Computed values

optB88-vdW//rev-vdW-DF2 predicts that the reaction Ir(MeCp)(chd)* → Ir(MeCp)* + chd* on Ir(211) precovered with 1.6 (MeCp) per nm² (1.82 nm² cell, chd: 1,3-cyclohexadiene) (remark: the same calculation in rev-vdW-DF2 missed its lab check on clean surfaces' barriers) has an E<sub>TS</sub> relative to the gas-phase reactant of -1.76 eV.
RPBE//rev-vdW-DF2 gives the reaction MoH2Cp2* → MoH2(Cp)* + (Cp)* on Mo(321) precovered with 6.6 CO per nm² (slab cell with a surface area of 1.67 nm²) (remark: the barrier may be too high, as the path starts above the reactants' lowest state) an E<sub>TS</sub> relative to the gas-phase reactant of -0.29 eV and a TS energy shift, covered minus clean surface, gas-referenced of 1.96 eV.
rev-vdW-DF2 gives the bond-breaking step N<sub>2</sub>H<sub>4</sub>* → NH<sub>2</sub>NH* + hydrogen adatom on rhodium (211) with a preadsorbed CH<sub>2</sub>CHCH<sub>2</sub> density of 2.8 nm⁻² (slab cell with a surface area of 1.07 nm²) (remark: this method missed its lab check on clean surfaces' barriers; any barrier to entering the layer is left out) an E<sub>TS</sub> relative to the gas-phase reactant of -0.57 eV.
rev-vdW-DF2 gives the reaction (CH3)3CNH2* → CH3C(CH2)(CH3)NH2* + H* on Ru(0001) precovered with 1.3 cod per nm² (1.59 nm² cell, cod: 1,5-cyclooctadiene) (remark: this method missed its lab check on clean surfaces' barriers; any barrier to entering the layer is left out) an E<sub>TS</sub> relative to the gas-phase reactant of -0.53 eV.
RPBE//rev-vdW-DF2 predicts that the dissociation of SiCl<sub>4</sub>* into SiCl<sub>3</sub>* and Cl* on the Si-terminated (112) surface of tetragonal WSi<sub>2</sub> precovered with 14.5 Si/nm² (slab cell with a surface area of 1.24 nm²) (remark: the search may have missed a lower arrangement of the layer; the saddle is mainly another motion than the bond's breaking) has an E<sub>TS</sub> relative to the gas-phase reactant of 0.90 eV.
RPBE//rev-vdW-DF2 predicts that the reaction SiCl4* → SiCl3* + Cl* on Si-terminated MnP-type RhSi(011) (axes b < a < c) precovered with 3.8 PF3 per nm² (slab cell with a surface area of 1.58 nm²) has an E<sub>TS</sub> relative to the gas-phase reactant of 2.58 eV and a TS energy shift, covered minus clean surface, gas-referenced of 1.15 eV.
rev-vdW-DF2 predicts that the reaction TiCpCl3* → TiCl3* + (Cp)* on Si-terminated C54-TiSi2(111) precovered with 7.3 CH3 per nm² (slab cell with a surface area of 1.36 nm²) (remark: this method missed its lab check on clean surfaces' barriers; the surface itself rearranges; counts from the reactant's rearranged layer; the top may be too high, as its layer is in a higher form than the reactant's; may include a further rebuilding of the surface; only an estimate, as no saddle converged) has an E<sub>TS</sub> relative to the gas-phase reactant of 2.46 eV and a TS energy shift, covered minus clean surface, gas-referenced of 2.13 eV.
rev-vdW-DF2 gives Cl loss from adsorbed Al(CH<sub>3</sub>)<sub>2</sub>Cl to give Al(CH<sub>3</sub>)<sub>2</sub>* and Cl* on the Al/Co termination of CoAl(110) after preadsorption of 6.6 CH<sub>3</sub>/nm² (slab cell with a surface area of 0.91 nm²) (remark: this method missed its lab check on clean surfaces' barriers; the barrier may be too high, as the path starts above the reactants' lowest state; the saddle has no imaginary mode on a rigid slab; the layer rearranges into a higher form than its reference, and a lower one may exist; any barrier to entering the layer is left out) an E<sub>TS</sub> relative to the gas-phase reactant of 0.25 eV.